Simulation summary

We ran hybrid DFT (HSE06) on orthorhombic MnCrBO4 (space group Pnma) and found that its volume is 9.3 Å³ per atom.
When rhombohedral SrTiO2 (space group R-3) is calculated with r2SCAN+U, the volume is 14.2 Å³ per atom.
We ran DFT (r2SCAN) on tetragonal BaCr2SnS5 (space group I4/mmm) and found that its volume is 26.9 Å³ per atom.
When VWSi2 (space group Pmn21) is calculated with DFT-PBEsol, the volume is 13.3 Å³ per atom.